First-principles data

| Formula | Symmetry | Case | Functional | Remark | Result |
|---|---|---|---|---|---|
| Al₄Ga₂AsSb₅ | P3m1, no. 156 | neutral Al monovacancy (site 2 of 4), periodic cell with 36 atoms | DFT-r2SCAN | doubtful | net spin magnetic moment per cell 0.999 Bohr magnetons |
| CrMg₁₁Si₁₂O₃₆ | Imm2, no. 44 | - | MS-B86bl | - | largest local magnetic moment (spin contribution) 3.695 Bohr magnetons |
| Pd2PtGe2 | Cmc21 | (010) surface, 6.8 Å film | vdW-DF-cx | - | WF 4.40 eV |
| Cr₂ScRbO₈ | C2/m, no. 12 | neutral H in an interstitial position, periodic cell with 48 atoms | DFT-PBEsol | - | net spin magnetic moment per cell 1 Bohr magnetons; largest local magnetic moment (spin contribution) 0.576 Bohr magnetons |
| strontium nitride hydride | Fd-3m, no. 227 | - | DFT-PBEsol | - | cell volume per atom 19.1 Å^3/atom |
| LiCa2NSe | P4/mmm | neutral Li-on-Ca antisite, 40-atom cell, from the pure elements | DFT-r2SCAN | doubtful: it includes the strain energy of another functional's geometry | formation energy E_f 1.95 eV |
| AlGa₅P₆ | P-4m2, no. 115 | Mg at the Ga position (site 3 of 3), 1-in-20 replacement | DFT-r2SCAN | - | unit-cell edge length a 3.861 Å; c 16.47 Å; average distance from the impurity site to the 4 nearest atoms 2.473 Å; relative change in volume per atom 0.744 % |
| Nb2WCrC2 | P4mm | (110) surface, 6.7 Å film | DFT-r2SCAN | - | WF 4.39 eV |
| GaSiSn₂Bi₂ | Pm, no. 6 | - | DFT (LDA) | - | cell volume per atom 24.2 Å^3/atom |
| Pt₂MgSi₂ | C2/m, no. 12 | - | DFT-PBEsol | - | cell volume per atom 16.4 Å^3/atom |
| PtLa₃Te₂ | I4/mmm, no. 139 | - | DFT-r2SCAN | - | calculated band gap 0.00 eV |
| AlZn₂CaSi (100) | I-4m2, no. 119 | film thickness 10.0 Å | PET-OMAD-S (machine-learned potential) | - | E_surf 0.91 J m-2 |
| Mg2YAg | F-43m | - | SevenNet-0 (machine-learned potential) | - | lowest ω_opt(Γ) (< 0 if imaginary) 84.81 cm-1 |
| Cu₂CaSi (11-20) | R-3m, no. 166 | film thickness 8.1 Å | MS0 | - | DOS within ~0.2 eV of EF 0.364 states/eV per atom |
| ZnNi₄ (110) | I4/m, no. 87 | film thickness 11.7 Å | DFT-PBEsol | - | net magnetization 0.32 Bohr magnetons per atom |
| SiBiTe₃ | - | 2D sheet | sX-LDA | - | calculated largest spacing between adjacent energy levels near the Fermi level 1.631 eV; calculated highest occupied to lowest unoccupied eigenvalue gap 1.631 eV |